SevenNet-l3i5 (machine-learned potential) run on HfCdF6 [#143] finished: arithmetic mean of the Voigt and Reuss shear moduli = 5.25 GPa, isotropic Young's modulus in the Voigt–Reuss–Hill (VRH) scheme = 13.98 GPa, max. Γ phonon freq. (computed cell) = 650.4 cm^-1, total energy with respect to the R-3-ordered phase = 79.88 meV atom⁻¹, Poisson's ratio (Hill) = 0.332
r2SCAN run on CuCoRu2Ta4 [#38] finished: E_f = -0.2 eV per atom
r2SCAN run on PtZrGe4 [#10] (remark: doubtful: it relaxed to a cell whose proportions differ from the given one's by over 8%) finished: theoretical bandgap energy = 0.0 eV
SevenNet-0 (machine-learned potential) run on Cs2USe4 [I4/mmm] finished: lowest optical-branch frequency at the BZ center (negative for an imaginary mode) = 30.63 cm^-1
r2SCAN run on Ga2As2Se3Te3 [#10] finished: theoretical bandgap energy = 0.0 eV
rVV10 run on C8H9IN2O3 [#2] finished: theoretical Eg (direct) = 3.109 eV
r2SCAN run on InGaFe [#47], alternating spin-up and spin-down (100) planes finished: D(E) averaged from about 0.4 eV below to about 0.4 eV above EF = 0.616 states/eV per atom, largest atomic spin magnetic moment = 1.928 μ_B
LDA run on KOsOCl4 [C2/m], +1.6% uniaxial strain along [010] finished: D(E) averaged from about 0.2 eV below to about 0.2 eV above EF = 0.922 states/eV per atom, largest atomic spin magnetic moment = 0.006 μ_B
CHGNet 0.3.0 (machine-learned potential) run on Al2Ir [#225], uniaxial [111] strain of -2% finished: atomic volume = 17 Å³/atom
rev-vdW-DF2 run on HfVSe3Te [#6] finished: atomic volume = 24 Å³/atom
PBEsol run on Hf6Bi2P [P-62m], on the lattice of Ti6Bi2P finished: D(E) averaged from about 0.2 eV below to about 0.2 eV above EF = 0.739 states/eV per atom
r2SCAN run on AuAg3O6 [#1] finished: hole eff. mass (directional harmonic avg.) = 2.745 m₀
PET-OMat-S (machine-learned potential) run on V2Sr3Se7 [#139] (remark: without LO-TO splitting) finished: highest-frequency Γ mode without LO–TO splitting = 241 cm^-1
r2SCAN run on SnCo4Sc2Ge [#129] finished: atomic volume = 14 Å³/atom
r2SCAN run on keatite (silicon(IV) oxide) [#96], uniaxial [001] strain of +1.5% (remark: doubtful) finished: hole eff. mass (directional harmonic avg.) = 2.873 m₀
r2SCAN run on Hg2Sn2SeTe3 [#139] finished: density = 7.901 g/cm3, average nearest-neighbor distance = 3.035 Å, unit-cell edge length a = 6.083 Å, unit-cell edge length c = 12.50 Å, average Hg-site bond length (6 nearest neighbors) = 3.070 Å
PET-MAD-S 1.6 (machine-learned potential) run on Pb4PdPtSr2 [#38] (remark: without LO-TO splitting) finished: highest-frequency Γ mode without LO–TO splitting = 130 cm^-1
evGW0@r2SCAN run on HgCdTl4Si2Se8 [#111] (remark: doubtful) finished: k (589 nm) = 0.013
PBEsol+SOC run on SnMn3 [#194], at 6 GPa finished: theoretical bandgap energy = 0.0 eV
PBEsol run on Co6Nb7 mu phase, uniaxial [11-20] strain of +0.5% finished: atomic volume = 14 Å³/atom
WC run on Cs4Rb4ZnHgBi4 [C2/m] finished: electron band mass = 0.23 m₀
PBEsol run on B2 YMg [#221] finished: elastic stiffness constant C44 = 39.89 GPa, Poisson's ratio (Hill) = 0.292, polycrystalline P-wave velocity = 4.480 km s⁻¹, polycrystalline transverse sound velocity = 2.427 km s⁻¹, Debye temperature from elastic constants = 270.4 K; vs measured: C44 = 39 GPa
HSE06+D3 run on C8H10S4 [#4] finished: atomic volume = 12 Å³/atom
HSE06 run on In2Lu [#191] finished: D(E) averaged from about 0.2 eV below to about 0.2 eV above EF = 0.345 states/eV per atom, average Fermi velocity = 7.083 10⁵ m/s
r2SCAN run on RbRuS2 [C2/c] finished: E_f = -0.8 eV per atom
HSE06 run on Ga2Cd [#139] (remark: doubtful: it relaxed to a cell whose proportions differ from the given one's by over 8%) finished: E_f = 0.1 eV per atom
SCAN+rVV10 run on Mo4Co3Ir [Pmm2] (remark: doubtful: it includes the strain energy of another functional's geometry) finished: E_f = 0.0 eV per atom
PBEsol run on Hg2Zn3MgS6 [#1] (remark: without LO-TO splitting) finished: highest-frequency Γ mode without LO–TO splitting = 354 cm^-1
HSE06 run on W2Zr3 [#139], with the lattice vectors of Ta3W2 (remark: doubtful: the k-mesh, or the interpolation on it, may be too coarse) finished: D(E) averaged from about 0.2 eV below to about 0.2 eV above EF = 1.035 states/eV per atom
PBEsol run on caesium lead triiodide (CsPbI3) [#63], (001)-plane biaxial strain: -0.8% finished: theoretical bandgap energy = 2.2 eV
PBEsol+DMFT run on NiPtGeSi [#99] finished: long-time d-shell moment in the paramagnet (maximum over sites) = 0.000 μ_B, largest instantaneous d-shell magnetic moment = 0.978 μ_B, quasiparticle mass enhancement = 1.078
HSE06 run on PbMoTiC [#186] finished: lowest optical-branch frequency at the BZ center (negative for an imaginary mode) = 50.13 cm^-1